First-principles data

## LuGaSn2 (P4/nmm)
MS-PBEl results
density of states within about 0.2 eV of the Fermi level: 0.414 states/eV per atom

## LaIrPd (Imma)
r2SCAN+SOC results
density of states within about 0.2 eV of the Fermi level: 0.617 states/eV per atom

## Ag4Mg5Ga (P4/mmm)
DFT (PBEsol) results
density of states within about 0.2 eV of the Fermi level: 0.310 states/eV per atom

## SrCaMg2Ag4 (Pmm2), -1.2% biaxial strain in the (010) plane
r2SCAN+rVV10 results
density of states within about 0.2 eV of the Fermi level: 0.447 states/eV per atom

## Ti2SSe3, sheet
rSCAN results
density of states within about 0.2 eV of the Fermi level: 0.217 states/eV per atom

## Sn3ZnTe4 (R-3m)
vdW-DF-cx results
density of states within about 0.2 eV of the Fermi level: 0.162 states/eV per atom

## TiV5Mo2 (I4/mmm)
HSE06 hybrid DFT results
density of states within about 0.2 eV of the Fermi level: 1.107 states/eV per atom

## Ta3PdAu2 (P4/mmm), on the lattice of Ta3PdPt2
optB88-vdW results
density of states within about 0.2 eV of the Fermi level: 0.624 states/eV per atom

## Pb2CaNSb (P4/mmm)
OFR2 results
density of states within about 0.2 eV of the Fermi level: 0.377 states/eV per atom

## MgTi2Pt4Zn (R-3m)
HSE06 hybrid DFT results
density of states within about 0.2 eV of the Fermi level: 0.508 states/eV per atom

## Hf6InBi (Pm-3), fixed Ti6InBi cell
AM05 results
density of states within about 0.2 eV of the Fermi level: 1.029 states/eV per atom

## CaYLi2In2 (P-3m1)
vdW-DF2 results
density of states within about 0.2 eV of the Fermi level: 0.699 states/eV per atom

## CoAgCu3 (R3m), ε_biax = -3% in the (0001) plane, all other strains zero
BEEF-vdW results
density of states within about 0.2 eV of the Fermi level: 0.521 states/eV per atom
spin polarisation near the Fermi level: -44.53 %
largest spin moment on one atom: 1.673 μB
energy relative to the unstrained cell: 25.94 meV/atom
mean in-plane stress, positive in tension: -11.07 GPa

## CaGa2Sb (P4/mmm)
optPBE-vdW results
density of states within about 0.2 eV of the Fermi level: 0.406 states/eV per atom

## W2N3 (P63/mmc), at 3 GPa
HSE06+D3(BJ) results
density of states within about 0.2 eV of the Fermi level: 0.268 states/eV per atom

## body-centered cubic Nb, sheared by +1.8% between the [110] and [001] axes
DFT (PBEsol) results
density of states within about 0.2 eV of the Fermi level: 1.527 states/eV per atom
mean Fermi velocity: 5.601 10⁵ m/s